Calculated properties

formula	space group	system	theory	remark	result
tetragonal Ti2VSn	P4_2/mmc, No. 131	-	PBEsol	-	polycrystalline shear wave velocity 1.941 km/s; Debye temperature derived from elastic moduli 257.2 K
NbTaS2Se2	C2/m	-	TM	doubtful: it includes the strain energy of another functional's geometry	formation energy per atom -0.99 eV per atom
tetragonal La2CuAu3Sn4	P-4m2, No. 115	(110)-plane biaxial strain: +1.6%, cell clamped out of plane	r2SCAN	-	mean density of states in a window of roughly ±0.2 eV centred on EF 0.373 states/eV per atom; ΔE vs. the undeformed cell 6.782 meV per atom; avg. in-plane stress (+ = tension) 2.866 GPa
cubic CoPt7	Fm-3m, No. 225	-2% equibiaxial strain in (001)	HSE06	doubtful	total magnetic moment per atom 0.61 μ_B/atom
monoclinic CF2OS	P2_1/c, No. 14	-2.25% equibiaxial strain in (010)	r²SCAN+rVV10	-	average volume per atom 14.3 A^3/atom
rhombohedral ScCr2AlO6	R3, No. 146	uniaxial strain ∥ [0001]: +0.8%	r2SCAN	-	total magnetic moment per atom 0.60 μ_B/atom
hexagonal MgNi2Te3	P6_322, No. 182	-1.6% equibiaxial strain in (0001)	r2SCAN	-	average volume per atom 20.7 A^3/atom
tetragonal Pd2CuSn	P4/mmm, No. 123	lattice fixed to that of Pd2AgSn	HSE06	without LO-TO splitting	ω_max(Γ) 170 cm-1
Mg3La3Pt2Pd	P-62m	-1% biaxial strain in the (0001) plane	r2SCAN	-	computed VBM–CBM gap 0.00 eV
tetragonal carbon disulfide	P4_2/mnm, No. 136	-	vdW-DF-cx	-	computed minimum direct energy gap 2.852 eV
MgCdO2	P4/nmm	-	PBE0-1/3	-	computed VBM–CBM gap 3.58 eV
Ge4Si5C3	Pm	at 8 GPa	r2SCAN	-	average volume per atom 15.0 A^3/atom
tetragonal V5CoSi2	P-4m2, No. 115	uniaxial strain ∥ [110]: +1.2%	PBEsol	-	average volume per atom 12.2 A^3/atom
YInAl2N4	C2/m	-	LDA	-	computed VBM–CBM gap 1.84 eV
Li2InNiF8	Cmmm	-	HSE12	-	total magnetic moment per atom 0.08 μ_B/atom
monoclinic ZnHg2S3	Cc, No. 9	-	r2SCAN	-	computed minimum direct energy gap 0.546 eV